According to mBEEF, monoclinic Ag<sub>2</sub>BaGeS<sub>3</sub>Se (space group P2<sub>1</sub>, No. 4) has a calculated minimum direct band gap of 1.077 eV.

According to HSE06+D3(BJ), triclinic C<sub>6</sub>H<sub>5</sub>ClN<sub>2</sub> (space group P-1, No. 2) (at 6 GPa) has a calculated minimum direct band gap of 3.257 eV.

At the GGA-PBEsol level, Pd2SnS6 (space group C2/m) (remark: doubtful: it includes the strain energy of another functional's geometry) shows a heat of formation of -0.33 eV per atom.

At the HSE level, orthorhombic Zn<sub>2</sub>Mg<sub>3</sub>Se<sub>2</sub>Te<sub>3</sub> (space group Imm2, No. 44) shows a calculated electronic band gap of 2.61 eV.